compound  space group  functional  orbital moments (spins along c, Mn) [μB]  orbital moments (spins along a, Mn) [μB]
CaMnSi  P4/nmm  r²SCAN + spin-orbit coupling  0.009  0.010